Computed values

Q: What does PBEsol give for W randomly substituted for Zr in ZrN (space group Fm-3m) (2.9 defects per 100 lattice sites, i.e. 6% of the Zr sublattice)?
A: The d_min(W–W) is 3.34 Å, the shortest W–Zr distance is 2.99 Å, the shortest W–N distance is 2.17 Å, the d_min(Zr–Zr) is 3.14 Å, the shortest Zr–N distance is 2.21 Å and the d_min(N–N) is 2.93 Å.